DFT results

| Compound | Space group | experiment | Functional | Result |
|---|---|---|---|---|
| monoclinic RaP₃ | C2/m, monoclinic | - | r²SCAN+rVV10 | mh* along b 0.76 m₀; effective mass of holes at 13° to the c-axis 1.0 m₀; hole effective mass mh* at 13° from the (100) normal 3.1 m₀ |
| monoclinic C₁₃H₁₆O₄S | P2₁, monoclinic | - | r²SCAN+rVV10 | hole effective mass mh* at 9° to the [101] axis 9.5 m₀; mh* along b 13 m₀; hole effective mass along [10−1] 20 m₀ |
| triclinic C₁₂H₁₀Cl₂N₂O₄Pd | P-1, triclinic | - | r²SCAN+rVV10 | hole effective mass at 5° from the a axis 1.7 m₀; hole mass mh at 14° off the b-axis 11 m₀ |
| 6H-zinc selenide | - | ZnSe (phase not stated): hole mass 0.6 m_e (300 K, zincblende and wurtzite not distinguished); ZnSe (zincblende, F-43m): hole mass 0.6 m_e | r2SCAN meta-GGA | hole effective mass in the ab plane 0.93 m₀; hole mass parallel to the c-axis 1.1 m₀ |
| apatite calcium fluoride phosphate | - | - | r2SCAN meta-GGA | hole effective mass in the ab plane 16 m₀; hole mass parallel to the c-axis 6.9 m₀ |
| Lu(HSeO3)(SeO3)·2H2O | P212121 | - | r²SCAN+rVV10 | mh* along b 3.3 m₀; mh* along a 5.7 m₀; hole mass parallel to the c-axis 40 m₀ |
| monoclinic Sn₂Ti₃Mn₃O₁₆ | Cm, monoclinic | - | r²SCAN+U | mh* along b 2.0 m₀ |
| monoclinic AlTlI₄ | P2₁/c, monoclinic | - | r²SCAN+rVV10 | hole effective mass mh* at 27° to the [101] axis 2.2 m₀; mh* along b 3.6 m₀; hole effective mass mh* at 10° to the [10−1] axis 4.0 m₀ |